PBE run on monoclinic AlGaO3 (100) in C2/m, film thickness 5.2 Å finished: surface energy = 0.6 J/m²
PBE+D3(BJ) run on WVS4 in P-6m2 finished: density of states within about 0.4 eV of the Fermi level = 0.289 states/eV per atom, spin polarisation near the Fermi level = -20.41 %, largest spin moment on one atom = 0.684 μB
PBE run on TiCoSi (10-10) in P-62m, film thickness 15.6 Å finished: mean distance to the nearest neighbour = 2.409 Å, distance between the film's outermost nuclei = 14.54 Å, shortest distance between two atoms = 2.291 Å
PET-OMat-S (machine-learned potential) run on Mo3InTe3 in P63/m, Pb substituting for In, 1 in 4 finished: substitution energy = 0.5 eV
PET-OMAD-S (machine-learned potential) run on Al2O3 in P3121, (0001) surface, 8.3 Å film finished: surface energy = 1.5 J/m² [observed: Al2O3 (phase not stated): mean surface energy 0.905 J/m² (polycrystal)]
LDA run on In4NPAs2 in R3m, neutral As vacancy (site 1 of 2), 32-atom cell, from the pure elements (remark: doubtful: it includes the strain energy of another functional's geometry) finished: formation energy = 1.9 eV
PBEsol run on Nb2VCN2 in I4/mmm finished: density of states within about 0.4 eV of the Fermi level = 0.564 states/eV per atom
PBE0@PBE run on Al2CS (11-20) in R3m, film thickness 5.2 Å (remark: doubtful: the step to a band edge, which was taken from another method's bands, may not hold here) finished: ionization potential = 5.3 eV
PBE run on TiO2 (10-11) in P3121, film thickness 7.8 Å (remark: doubtful: it includes the strain energy of another functional's geometry) finished: surface energy = 0.3 J/m² [observed: TiO2 (rutile, P42/mnm): mean surface energy 2.2 J/m² (anhydrous surface)]
PBEsol run on CuPt-ordered Ga2AsSb in R3m finished: lattice constant a = 4.167 Å, lattice constant c = 20.44 Å, density = 5.447 g/cm³, mean distance to the nearest neighbour = 2.503 Å, shortest distance between two atoms = 2.450 Å
revPBE+D3(BJ) run on Mg3Sn in Pm-3m, (111) surface, 12.8 Å film (remark: doubtful) finished: density of states within about 0.2 eV of the Fermi level = 0.315 states/eV per atom
PET-OMAD-S (machine-learned potential) run on LiZn in Fd-3m, (001) surface, 4.5 Å film finished: surface energy = 0.9 J/m²
PBE run on ScNbS2Se2 in P3m1, I_Se (next to 3 Nb), 1 out of 8 finished: density of states within about 0.4 eV of the Fermi level = 0.555 states/eV per atom
r2SCAN run on CaAg, film with its surfaces parallel to the (001) planes, thickness ~14 Å, Au replacing the outermost Ag atoms finished: calculated band gap = 0.0 eV
PET-OMAD-S (machine-learned potential) run on TiSiC2 in P3m1 finished: volume = 12 Å³ per atom
PET-OMat-S (machine-learned potential) run on FeCoPd in Imm2, neutral Fe-on-Co antisite, 27-atom cell, from the pure elements finished: formation energy = 0.0 eV